Computed values

Sn₂Ge₇Si₃ (space group P3m1)
functional: GFN1-xTB (tight binding)
remark: without LO-TO splitting
highest-frequency Γ mode without LO–TO splitting: 424 1/cm

Nb4B2SnSe (space group P-6m2)
functional: GGA-PBEsol
remark: without LO-TO splitting
highest-frequency Γ mode without LO–TO splitting: 654 1/cm

InAl₂NAs₂ (space group Cm)
functional: GGA-PBEsol
remark: without LO-TO splitting
highest-frequency Γ mode without LO–TO splitting: 629 1/cm

strontium iridium aluminum silicide (SrIrAl₄Si₂) (space group P4/mmm)
functional: GGA-PBEsol
remark: without LO-TO splitting
highest-frequency Γ mode without LO–TO splitting: 429 1/cm

A15 Ta₃Au (space group Pm-3n), +0.5% biaxial strain parallel to (001)
functional: HSE06
remark: without LO-TO splitting
highest-frequency Γ mode without LO–TO splitting: 250 1/cm

CdAlGaSe₂Te₂ (space group C2)
functional: GGA-PBEsol
remark: without LO-TO splitting
highest-frequency Γ mode without LO–TO splitting: 340 1/cm

magnesium nickel thorium nitride (MgNiTh₂N₄) (space group Pmm2)
functional: PET-MAD-S 1.6 (machine-learned potential)
remark: without LO-TO splitting
highest-frequency Γ mode without LO–TO splitting: 602 1/cm

Pd2AgGa (space group I4/mmm)
functional: HSE06
remark: without LO-TO splitting
highest-frequency Γ mode without LO–TO splitting: 206 1/cm